First-principles data

Calculations on the etch step (*O)3Si(OH) + HBr(g) → (*O)3SiBr + H2O(g) (HBr replacing OH) on silanol-terminated alpha-cristobalite SiO$_2$ (101) surface, 4.9 OH nm⁻², all single silanols (simulation cell with a 1.63 nm² cross-section parallel to the surface) with transition-state theory on r²SCAN+rVV10 (remark: this method missed its lab check on barriers) yield a log10 of the reaction rate per free site (s⁻¹) from the gas at 1 Torr and 25 °C of -10.5, a log10 of the reaction rate per free site (s⁻¹) from the gas at 1 Torr and 250 °C of -5.0, a log10 of the reaction rate per free site (s⁻¹) from the gas at 1 Torr and 600 °C of -1.9, a base-10 logarithm of the forward rate constant in s⁻¹ at 25 °C, with the adsorbed state as the initial state of -6.3, a base-10 logarithm of the forward rate constant in s⁻¹ at 250 °C, with the adsorbed state as the initial state of 1.8 and a base-10 logarithm of the forward rate constant in s⁻¹ at 600 °C, with the adsorbed state as the initial state of 6.2.
Calculations on the etch step (*Si)2SiF2 + HF(g) → (*Si)SiF3 + *SiH (HF breaking the Si-Si back bond; once the site has reacted with 1 F2) on Si(100) 2×1 with both atoms of every dimer bearing one F (simulation cell with a 1.18 nm² cross-section parallel to the surface) with transition-state theory on rev-vdW-DF2//r²SCAN+rVV10 (remark: r2SCAN+rVV10 missed its lab check on barriers) yield a log10 of the reaction rate per free site (s⁻¹) from the gas at 1 Torr and 25 °C of -14.6, a log10 of the reaction rate per free site (s⁻¹) from the gas at 1 Torr and 250 °C of -7.2, a log10 of the reaction rate per free site (s⁻¹) from the gas at 1 Torr and 600 °C of -3.2, a base-10 logarithm of the forward rate constant in s⁻¹ at 25 °C, with the adsorbed state as the initial state of -9.0 and a base-10 logarithm of the forward rate constant in s⁻¹ at 250 °C, with the adsorbed state as the initial state of 0.0.